Calculated properties

According to LDA, cubic Be2MnCo (space group Fm-3m, No. 225) has a density of states within about 0.2 eV of the Fermi level of 0.409 states/eV per atom, a mean Fermi velocity of 4.516 10⁵ m/s, a spin polarisation near the Fermi level of -25.64 % and a largest spin moment on one atom of 2.334 μB.